With MS-PBEl, we obtain for IrGe2 (iridium germanide) (I4/mcm, tetragonal) a density of states within about 0.2 eV of the Fermi level of 0.338 states/eV per atom and an energy relative to the Fm-3m structure of 83.31 meV/atom.
Calculations on Mg2ScZrAu2Cu2 (P-4m2, tetragonal) with rSCAN yield a density of states within about 0.2 eV of the Fermi level of 0.556 states/eV per atom.
With AM05, we obtain for Ca2LuWO6 (calcium lutetium tungsten oxide) (C2/m, monoclinic) (cell parameters taken from Sr2LuWO6) a density of states within about 0.2 eV of the Fermi level of 0.458 states/eV per atom.
Calculations on Hf2Zr3N4 (hafnium zirconium nitride) (P-3m1, trigonal) with r2SCAN+SOC yield a density of states within about 0.2 eV of the Fermi level of 0.426 states/eV per atom.
Calculations on Mo2W7 intermetallic (P-3m1, trigonal) (cell parameters taken from Ti2W7) with HSEsol yield a density of states within about 0.2 eV of the Fermi level of 0.304 states/eV per atom.
Calculations on Nb3RuCN3 (Pm) with hybrid DFT (HSE06) yield a density of states within about 0.2 eV of the Fermi level of 0.183 states/eV per atom.
Calculations on ordered Sn0.25Si0.25Ge0.5 (Pm, monoclinic) (under uniaxial strain of +2% in the [010] direction, other dimensions fixed) with DFT (PBEsol) yield a density of states within about 0.2 eV of the Fermi level of 0.051 states/eV per atom, an energy relative to the unstrained cell of 3.452 meV/atom and a uniaxial stress, positive in tension of 2.207 GPa.
With DFT (PBEsol), we obtain for Hf2PdAu (Fm-3m) a density of states within about 0.2 eV of the Fermi level of 0.989 states/eV per atom and a mean Fermi velocity of 4.461 10⁵ m/s.
Calculations on Ti3TaAl2N2 (titanium tantalum aluminum nitride) (P3m1, trigonal) with DFT (PBEsol) yield a density of states within about 0.2 eV of the Fermi level of 0.441 states/eV per atom, a shear modulus (Hill average) of 122.9 GPa, a Young's modulus (Hill average) of 300.0 GPa, an elastic constant C11 of 330.3 GPa, an elastic constant C12 of 104.4 GPa and an elastic constant C13 of 104.4 GPa.
Calculations on Zr2ReRh intermetallic (P4/mmm, tetragonal) (cell parameters taken from Zr2FeRh) with DFT (r2SCAN) yield a density of states within about 0.2 eV of the Fermi level of 0.272 states/eV per atom.
Calculations on PtAg3 intermetallic (Pm-3m, cubic) (under uniaxial strain of -1% in the [001] direction) with DFT (PBEsol) yield a density of states within about 0.2 eV of the Fermi level of 0.342 states/eV per atom, a mean Fermi velocity of 8.387 10⁵ m/s, an energy relative to the unstrained cell of 0.358 meV/atom and a uniaxial stress, positive in tension of -0.703 GPa.
Calculations on La3Zn2Ga (P4/mmm) (-0.75% biaxial strain in the (100) plane) with r2SCAN+SOC yield a density of states within about 0.2 eV of the Fermi level of 1.034 states/eV per atom, an energy relative to the unstrained cell of 0.613 meV/atom and a mean in-plane stress, positive in tension of -0.490 GPa.
With hybrid DFT (HSE06), we obtain for CuAg3 intermetallic (Pm-3m, cubic) a density of states within about 0.2 eV of the Fermi level of 0.209 states/eV per atom.
With DFT (PBEsol), we obtain for L21 ZrPd2In a density of states within about 0.2 eV of the Fermi level of 0.678 states/eV per atom, a mean Fermi velocity of 3.928 10⁵ m/s, a shear modulus (Hill average) of 38.08 GPa, a Young's modulus (Hill average) of 105.7 GPa, an elastic constant C11 of 178.9 GPa and an elastic constant C12 of 146.7 GPa.
Calculations on 3R-NbSe2 (under biaxial strain of -1% in the (0001) plane) with LAK yield a density of states within about 0.2 eV of the Fermi level of 0.863 states/eV per atom and a mean Fermi velocity of 2.440 10⁵ m/s.
Calculations on Sn7C (tin carbide) (P-43m, cubic) (sheared by +4.5% between the [001] and [110] axes) with HSEsol yield a density of states within about 0.2 eV of the Fermi level of 0.174 states/eV per atom, an energy relative to the unstrained cell of 6.088 meV/atom and a shear stress of 1.544 GPa.
With hybrid DFT (HSE06), we obtain for La2Ge2Se (R-3m) (on the lattice of La2Ge2Te) a density of states within about 0.2 eV of the Fermi level of 0.287 states/eV per atom.
With DFT (PBEsol), we obtain for Cd7Sn intermetallic (Fm-3m, cubic) (cell parameters taken from Ag7Sn) a density of states within about 0.2 eV of the Fermi level of 0.303 states/eV per atom.
Calculations on Zr2TiAg intermetallic (P4/mmm, tetragonal) with hybrid DFT (HSE06) yield a density of states within about 0.2 eV of the Fermi level of 0.588 states/eV per atom, a mean Fermi velocity of 2.922 10⁵ m/s, a shear modulus (Hill average) of 55.50 GPa, a Young's modulus (Hill average) of 141.6 GPa, an elastic constant C11 of 182.6 GPa and an elastic constant C12 of 47.08 GPa.
Calculations on MgFeGa intermetallic (I4mm, tetragonal) with HISS (remark: not the ground state; doubtful: it relaxed to a cell whose proportions differ from the given one's by over 8%) yield a density of states within about 0.2 eV of the Fermi level of 0.216 states/eV per atom, a spin polarisation near the Fermi level of -26.84 % and a largest spin moment on one atom of 2.879 μB.
With DFT (PBEsol), we obtain for Mo2CrMn3 intermetallic (R-3m, rhombohedral) (under biaxial strain of -0.5% in the (0001) plane) a density of states within about 0.2 eV of the Fermi level of 1.475 states/eV per atom, an energy relative to the unstrained cell of 0.930 meV/atom and a mean in-plane stress, positive in tension of -2.400 GPa.
Calculations on HfReS2Te2 (P3m1, trigonal) with r2SCAN+rVV10 yield a density of states within about 0.2 eV of the Fermi level of 0.470 states/eV per atom, a shear modulus (Hill average) of 17.62 GPa, a Young's modulus (Hill average) of 46.45 GPa, an elastic constant C11 of 112.6 GPa, an elastic constant C12 of 70.94 GPa and an elastic constant C13 of 11.47 GPa.
Calculations on AuCu6Zn intermetallic (P4/mmm, tetragonal) (cell parameters taken from NiCu6Zn) with hybrid DFT (HSE06) yield a density of states within about 0.2 eV of the Fermi level of 0.188 states/eV per atom.
With GAM, we obtain for ZrTe (P-6m2) a density of states within about 0.2 eV of the Fermi level of 0.148 states/eV per atom.